We ran r2SCAN on the Hf-Pt-Zn compound Hf4PtZn3 in Pmm2 and found that its interband ε2 (3 eV) is 8.5 and its interband ε2 (5 eV) is 9.6.
When the Ba-Ag-Ga compound BaAg3Ga in Imma is calculated with r2SCAN, the interband ε2 (0.5 eV) is 70, the interband ε2 (0.75 eV) is 47, the interband ε2 (1 eV) is 28, the interband ε2 (1.25 eV) is 23, the interband ε2 (1.5 eV) is 20 and the interband ε2 (2 eV) is 16.
When the Pt-Cu-Zn compound PtCu2Zn6 in P-3m1 is calculated with r2SCAN, the interband ε2 (0.5 eV) is 42, the interband ε2 (0.75 eV) is 39, the interband ε2 (1 eV) is 43, the interband ε2 (1.25 eV) is 34, the interband ε2 (1.5 eV) is 25 and the interband ε2 (2 eV) is 15.
When ScCu2Sb2O4Se2 in I4/mmm is calculated with r2SCAN+rVV10, the interband ε2 (0.5 eV) is 28, the interband ε2 (0.75 eV) is 8.0, the interband ε2 (1 eV) is 2.8, the interband ε2 (1.25 eV) is 0.66, the interband ε2 (1.5 eV) is 0.78 and the interband ε2 (2 eV) is 4.0.